Calculated properties

Fe2Ni5Al (I4/mmm), (114) surface / RPBE / RPBE adsorption energy of OH -0.36 eV / ΔE_Cl (RPBE) -1.23 eV / RPBE ΔΔE_ads (Cl − OH) -0.864 eV
IrO2 (Pa-3), (111) surface / RPBE / RPBE adsorption energy of OH 0.33 eV / RPBE ΔΔE_ads (O − OH) 1.72 eV
famatinite-type Cu3AsSe4(102) slab / RPBE / RPBE adsorption energy of OH 0.65 eV / RPBE adsorption energy of OOH 4.09 eV / E_ads(OH) − E_ads(OOH) (RPBE) -3.444 eV
In4GeSb2Te (I-42m, No. 121) / RPBE / RPBE adsorption energy of OH 0.43 eV / RPBE ΔΔE_ads (H − OH) 0.04 eV
SnCu2Li(11-20) slab (P6_3/mmc, No. 194) / RPBE / RPBE adsorption energy of OH -0.86 eV
Zn2Au6Li(301) slab (P4_2/mnm, No. 136), slab: large / RPBE / RPBE adsorption energy of OH -0.04 eV / RPBE adsorption energy of H2O -0.43 eV / E_ads(OH) − E_ads(H2O) (RPBE) 0.39 eV
BaAu12 (I4/mmm) / RPBE (remark: +0.08 eV on another face) / RPBE adsorption energy of OH -0.24 eV
W3Ti (Immm, No. 71) / RPBE (remark: −1.95 eV on another face) / RPBE adsorption energy of OH -1.246 eV